Simulation summary

Formula & Symmetry & System & Method & Result \\
\hline
Ag$_{3}$Ca$_{2}$In$_{2}$ & #12 & - & PET-MAD-S 1.6 (machine-learned potential) & formation energy -0.3 eV per atom \\
AgAs$_{2}$In$_{3}$S$_{2}$ & #115 & As-site P, 1 out of 8 & DFT-PBEsol & substitution energy -0.1 eV \\